In4Ga2PAs5 (space group Pmm2), neutral As vacancy (site 5 of 5), 24-atom cell | r2SCAN (remark: doubtful) | net magnetic moment of the simulation cell (spin only) 0.469 μ_B | highest spin moment of any atom 0.055 μ_B